First-principles data

* C₂H₈N₈O₆ in P1̄: HSE06 calculated electronic band gap 2.63 eV
* HfTiN2 in I41/amd: HSE06 calculated electronic band gap 0.00 eV
* Zr3TaSe8 in R-3m: r²SCAN+rVV10 calculated electronic band gap 0.00 eV
* BiYTe₃ in P2₁/m: HSE06 calculated electronic band gap 1.50 eV